monoclinic Au2CuSn4 (C2/m, #12), biaxially strained by +3% in the (010) plane | DFT-PBEsol | mean atomic volume: 22.4 A^3/atom
rhombohedral NaTaO2 (R3m, #160) | DFT-PBEsol | mean atomic volume: 10.9 A^3/atom
tetragonal AlPd6Te (P4/mmm, #123) | r2SCAN+SOC | calculated band-gap energy: 0.00 eV
tetragonal CrIr2Ni9 (P4/mmm, #123) | DFT-r2SCAN | C13: 175.6 GPa | C33: 305.0 GPa | C44: 138.4 GPa | maximum spin magnetic moment on a single atom: 2.876 Bohr magnetons | νH: 0.296 | polycrystalline longitudinal sound velocity: 5.515 km s⁻¹